Simulation summary

[GGA-PBEsol] Sc at the Σ5 (001) twist grain boundary in bcc Mo, one solute atom per 0.99 nm² (remark: only its sign in r2SCAN was checked against measurements): Rice-Wang change in work of separation per solute atom, solute left in its as-cleaved position (negative if embrittling) = -1.07 eV